Q: What does DFT-PBEsol give for LuAlO3 in R3c (+0.8% biaxial strain in the (0001) plane)?
A: The hole mass (harmonic mean over directions) is 0.879 m_e, the energy relative to the unstrained cell is 1.749 meV/atom and the mean in-plane stress, positive in tension is 3.781 GPa.